Calculated properties

crystal, symmetry, system, theory, remark, result
PtSi2O4, P2_1/c, -, r²SCAN+rVV10, -, hole mass (harmonic mean over directions) 0.658 m_e; median energy of the optical transitions 6.966 eV
C6H4ClNO2, P1, 2 GPa, r²SCAN+D3(BJ), doubtful, hole mass (harmonic mean over directions) 3.450 m_e
C3H20N4O10, Fmm2, 2 GPa, vdW-DF3-opt2, doubtful, hole mass (harmonic mean over directions) 5.319 m_e
ordered HfSn0.5Ge0.5O4, Cmmm, lattice fixed to that of Hf2TiGeO8, DFT (PBEsol), -, hole mass (harmonic mean over directions) 1.667 m_e; shear modulus (Hill average) 102.5 GPa; Young's modulus (Hill average) 272.1 GPa; Poisson's ratio (Hill average) 0.327; longitudinal speed of sound in a polycrystal 6.890 km/s
Al3AuO6, P-1, -, DFT (r2SCAN), -, hole mass (harmonic mean over directions) 2.144 m_e
ordered In0.2Al0.8P0.2Sb0.8, I-4, -, DFT (PBEsol), -, hole mass (harmonic mean over directions) 0.202 m_e
Pb2CdZnSe4, Pm, -, rMS-RPBEl, -, hole mass (harmonic mean over directions) 0.636 m_e
CsSbSeTe, R3m, -, DFT (r2SCAN), doubtful, hole mass (harmonic mean over directions) 0.533 m_e